Computed values

At the HSE06 hybrid DFT level, a Ca-for-Na substitution (Ca_Na) in NaYP₂O₇ in P2₁ (1 of 4 replaced) shows a substitution energy E_sub of 1.45 eV.
At the vdW-DF-C09 level, the (001) surface of Y2HfO5 in Cmcm (16.1 Å film) shows a CBM depth below vacuum of 0.88 eV.